{"formula": "VWAuPt", "sg": "Pmmm", "xc": "DFT-r2SCAN", "ΔH_f [eV atom⁻¹]": 0.0}